Computed values

Formula	Space group	System	Theory	Remark	Result	experimental value
Cd₆S₂SeTe₃	#156	neutral Te_{S} (site 2 of 2), 36-atom simulation cell	HSE06	-	theoretical largest energy gap near the Fermi level 1.058 eV; theoretical energy gap between occupied and unoccupied states 1.058 eV	-
Pb₂CdSeTe₂	#156	neutral Oᵢ, 24-atom simulation cell	rSCAN	-	theoretical largest energy gap near the Fermi level 0.712 eV; theoretical energy gap between occupied and unoccupied states 0.712 eV	-
Ag₂SiS₃	#14	Pt_{Ag} (4-fold site), doped with 6.25% platinum	AM05	doubtful	theoretical largest energy gap near the Fermi level 0.670 eV	-
monoclinic indium germanate	-	Ag_{In}, 1 in every 6 substituted	LDA	-	theoretical largest energy gap near the Fermi level 1.063 eV; theoretical energy gap between occupied and unoccupied states 0.404 eV	undoped In2Ge2O7 (C2/m): band gap = 4.43 eV
K2MgC2O6	R-3m	Ag substituting for Mg, 1 in 4	HSE06	-	theoretical largest energy gap near the Fermi level 5.147 eV; theoretical energy gap between occupied and unoccupied states 0.503 eV; net spin magnetic moment per cell 1 μB; maximum spin magnetic moment on a single atom 0.511 μB	-
In2Ga4Te5Se	-	neutral Se-on-Te antisite (site 5 of 5) in a sheet, 36-atom cell	EV93	-	theoretical largest energy gap near the Fermi level 1.730 eV; theoretical energy gap between occupied and unoccupied states 1.730 eV	-
Ba3Tm2O5Cl2	I4/mmm	-	r2SCANh	doubtful	theoretical largest energy gap near the Fermi level 4.182 eV	-
Fr₂MnCl₄	#139	-	DSH	-	theoretical largest energy gap near the Fermi level 7.168 eV; theoretical energy gap between occupied and unoccupied states 7.168 eV; maximum spin magnetic moment on a single atom 4.661 μB	-
lithium indium tungstate	#15	Cl_{O} (site 4 of 4), 1 in every 32 substituted	DD-r2SCANH	-	theoretical largest energy gap near the Fermi level 3.134 eV; theoretical energy gap between occupied and unoccupied states 2.335 eV; net spin magnetic moment per cell 1 μB; maximum spin magnetic moment on a single atom 0.427 μB	-
Ba2Sc2O5	Pbam	-	HSE06	-	theoretical largest energy gap near the Fermi level 4.181 eV; theoretical energy gap between occupied and unoccupied states 4.181 eV	-
RbKAuP	#38	neutral V_{Au}, 32-atom simulation cell	GGA-PBEsol	-	theoretical largest energy gap near the Fermi level 0.853 eV; theoretical energy gap between occupied and unoccupied states 0.000 eV	-
ordered Mg₀.₅Cd₀.₂₅Zn₀.₂₅O	#123	neutral V_{Mg} (site 2 of 2), 32-atom simulation cell	HSE06	-	theoretical largest energy gap near the Fermi level 2.409 eV; theoretical energy gap between occupied and unoccupied states 0.000 eV	-